{"formula": "Ga1 W1", "sg": "C2/m", "xc": "DFT-r2SCAN", "density [g/cm³]": 11.58, "energy above the lowest-energy combination of other phases [meV per atom]": 74, "cohesive energy Ec [eV/atom]": 5.39, "DOS at EF [per eV per atom]": 0.23}
{"formula": "Al1 P1 Sc1", "sg": "Cmcm", "xc": "r²SCAN+rVV10", "density [g/cm³]": 3.48, "energy above the lowest-energy combination of other phases [meV per atom]": 245, "cohesive energy Ec [eV/atom]": 4.73, "DOS at EF [per eV per atom]": 0.41}